We ran DFT (r2SCAN) on C on Zr's site in HfZrO4 (Cmmm) and found that its Bader charge on C for defect charge state q = +4 is 2.33 e, its Bader charge on C for defect charge state q = 0 is 2.33 e and its Bader charge on C for defect charge state q = -2 is 1.23 e.